crystal	symmetry	case	theory	average volume per atom [Å^3/atom]
cubic Co$_4$MoTi	F$\bar{4}$3m	-	r²SCAN	11.9
trigonal Ga$_2$Ge$_2$Se$_5$	P$\bar{3}$m1	-	rev-vdW-DF2	22.2
rhombohedral GaSbSe$_3$	R3m	at a pressure of 8 GPa	optB88-vdW	21.8
hexagonal Se$_2$TaTe$_2$W	P$\bar{6}$m2	-	rev-vdW-DF2	23.7